DFT results

Formula & Symmetry & System & Theory & Remark & Result \\
\hline
tetragonal W2Mo2GeSi7 & P4mm & - & BEEF-vdW & - & mean density of states in a window of roughly ±0.4 eV centred on E_F 0.139 states/eV per atom \\
orthorhombic In5PAs2Sb2 & Imm2 & shear strain of +2.4% between the [100] and [001] directions & SCAN0 & doubtful: the step to a band edge, which was taken from another method's bands, may not hold here & calculated E_g 0.81 eV \\
trigonal MgCd2Zn3Se6 & P3m1 & - & r2SCAN & - & softest optical mode frequency at q = 0 (negative if unstable) 25.44 cm⁻¹; average lattice thermal conductivity at 300 K 5.697 W/m·K; in-plane (⊥ c) lattice thermal conductivity at 300 K 6.472 W/m·K; isotopically pure lattice thermal conductivity κ_pure at 300 K, averaged over x, y and z 5.891 W/m·K \\
hexagonal Ru5Cu & P-62m & - & PET-MAD-S 1.6 (machine-learned potential) & without LO-TO splitting & ω_max(Γ) 253 cm⁻¹ \\